Computed values

We ran PBE+D3(BJ) on an ordered GaAs₀.₅P₀.₅(010) slab in Cm (5.9 Å thick) (remark: doubtful: it includes the strain energy of another functional's geometry) and found that its surface energy σ is 0.86 J/m2.